Computed values

Compound; Case; Functional; Remark; Eigenvalue of the ¹³⁹La hyperfine interaction tensor with the smallest absolute value [MHz]; Intermediate-magnitude principal value of the ¹³⁹La hyperfine tensor [MHz]; Largest-magnitude principal value of the ¹³⁹La hyperfine tensor [MHz]
A-La2O3; V_O–Sr_La complex, charge 0, spin 1/2, on the O site with 6 La at a mean 2.73 Å, about Cs symmetry, nucleus: La with 6 O at 2.30 to 2.71 Å, 4.12 Å from the atom with the most spin, mean of 2 alike; HSE06; the isotropic part lacks core polarization; 102; 103; 165